Computed values

Q: What does PBEsol+SOC give for Zn_Fe in full-Heusler FeCo2Si (1 in every 8 substituted)?
A: The near-Fermi-level density of states (DOS, window half-width ≈ 0.4 eV) is 0.976 states/eV per atom, the cell spin magnetic moment is 38.45 μ_B, the maximum local spin moment is 2.718 μ_B and the maximum absolute site-resolved orbital moment m_orb is 0.074 μ_B.

Q: What does HSE give for neutral Ag_Pd in tetragonal Ag3Pd4Te (I4/mmm, No. 139) (supercell of 32 atoms)?
A: The near-Fermi-level density of states (DOS, window half-width ≈ 0.4 eV) is 0.334 states/eV per atom.

Q: What does GFN1-xTB (tight binding) give for As_Ge in rhombohedral GeSi7 (R-3m, No. 166) (biaxial ε∥ = +0.8% in (0001) ({111} in cubic indices), 14.3% As)?
A: The near-Fermi-level density of states (DOS, window half-width ≈ 0.4 eV) is 0.688 states/eV per atom.

Q: What does DFT-LDA give for tetragonal Al3Co2Mn (P4/mmm, No. 123)?
A: The near-Fermi-level density of states (DOS, window half-width ≈ 0.4 eV) is 0.576 states/eV per atom, the spin polarization around the Fermi energy is -25.83 % and the maximum local spin moment is 1.807 μ_B.

Task: estimate the SCAN+rVV10 result for Zr4PdAg (P4/mmm).
Answer: near-Fermi-level density of states (DOS, window half-width ≈ 0.4 eV) 0.602 states/eV per atom

Q: What does r2SCAN+D3(BJ) give for neutral V_S (site 3 of 4) in orthorhombic NbMo2TiS8 (Imm2, No. 44) (supercell of 24 atoms)?
A: The near-Fermi-level density of states (DOS, window half-width ≈ 0.4 eV) is 0.287 states/eV per atom, the spin polarization around the Fermi energy is 18.54 %, the cell spin magnetic moment is 2.164 μ_B and the maximum local spin moment is 0.410 μ_B.

Task: estimate the GGA-PBEsol result for neutral Zn_Mg (12-fold site) in monoclinic Zn4Mg8Sr (C2/m, No. 12) (supercell of 26 atoms) (remark: doubtful).
Answer: near-Fermi-level density of states (DOS, window half-width ≈ 0.4 eV) 0.380 states/eV per atom

Task: estimate the SG4 result for neutral B_i in rhombohedral RuLa2Si (R3m, No. 160) (supercell of 28 atoms) (remark: doubtful: the average over energy may be far from the value at the Fermi level itself, and can even change the other way).
Answer: near-Fermi-level density of states (DOS, window half-width ≈ 0.4 eV) 0.992 states/eV per atom

Q: What does GGA-PBEsol give for Li_Mn in CsCl-type MnNi (1 in every 16 substituted)?
A: The near-Fermi-level density of states (DOS, window half-width ≈ 0.4 eV) is 0.756 states/eV per atom, the spin polarization around the Fermi energy is -37.18 %, the cell spin magnetic moment is 64.91 μ_B and the maximum local spin moment is 3.427 μ_B.

Task: estimate the HSE result for B2 cobalt aluminide (Pm-3m, No. 221).
Answer: near-Fermi-level density of states (DOS, window half-width ≈ 0.4 eV) 0.225 states/eV per atom

Q: What does GGA-PBEsol give for ScPdP (P31m) (remark: doubtful: the average over energy may be far from the value at the Fermi level itself, and can even change the other way)?
A: The near-Fermi-level density of states (DOS, window half-width ≈ 0.4 eV) is 0.278 states/eV per atom.

Q: What does HSE give for Ta substituting for Hf (6-fold site) in Hf3Ge2 (P4/mbm) (16.7% Ta)?
A: The near-Fermi-level density of states (DOS, window half-width ≈ 0.4 eV) is 0.423 states/eV per atom.